First-principles data

* yttrium scandium aluminum nitride YSc2AlN4 in #65, +2.4% biaxial strain in the (010) plane: rSCAN atomic volume 11.7 Å^3/atom
* Pt2Ge3SeTe4 in #44: r²SCAN crystal density 8.613 g/cm^3, mean nearest-neighbour (NN) spacing 2.759 Å, unit cell dimension a 4.020 Å, lattice parameter b 5.667 Å, length of lattice vector c 20.27 Å, Pt-site bond length averaged over the 6 nearest neighbours 2.800 Å
* Al5NAs4 in #44: GGA-PBEsol K0 82 GPa
* zirconium nitride Zr3N2 in #166, -2.4% uniaxial strain along [1-100]: GGA-PBEsol lowest zone-center optical phonon frequency (negative if imaginary) 114.8 cm^-1
* scandium titanium niobium germanide Sc2TiNbGe2 in #115: r²SCAN unit cell dimension a 3.910 Å, length of lattice vector c 7.349 Å, crystal density 5.556 g/cm^3, mean nearest-neighbour (NN) spacing 2.783 Å
* SiF4 in I-43m: HSE06+BSE binding energy of the lowest Q = 0 exciton 3.688 eV, first bright exciton energy EX 8.122 eV, refractive index n at 589 nm with electron-hole interaction 1.322
* barium manganese lead germanide Ba2Mn4PbGe3 in #38: SOGGA enthalpy of formation -0.13 eV atom⁻¹
* CaCo2BP in #107: LDA density of states within about 0.2 eV of the Fermi energy 0.395 states/eV per atom
* HfSe2Cl2 in #2: HISS+SOC calculated electronic band gap 2.66 eV
* zinc aluminate spinel, -0.75% uniaxial strain along [111]: r2SCAN+D3(BJ) energy relative to the unstrained structure 0.601 meV/atom, σ (uniaxial, tension positive) -2.747 GPa
* intermetallic AuCu2In in #123, on the lattice of AuAg2In: GGA-PBEsol density of states within about 0.2 eV of the Fermi energy 0.316 states/eV per atom, average band velocity magnitude at EF 10.77 10⁵ m/s
* ordered BaZn0.5Cd0.5 in #225: MS1 density of states within about 0.2 eV of the Fermi energy 0.740 states/eV per atom, average band velocity magnitude at EF 4.996 10⁵ m/s
* tin telluride SnTe3 in #123: PET-OMAD-S (machine-learned potential) enthalpy of formation -0.13 eV atom⁻¹
* zinc-blende BeS in F-43m, -1.5% biaxial strain in the (111) plane, other dimensions held: DD-RSH-CAM calculated min. direct gap 7.201 eV
* TaSnS3Te in P3m1: HSE06+D3(BJ) (remark: without LO-TO splitting) highest phonon wavenumber at q = 0 (without LO–TO splitting) 404 cm^-1
* intermetallic Au4CuIn in #12, on the lattice of Au4AgIn: HSE06 calculated electronic band gap 0.00 eV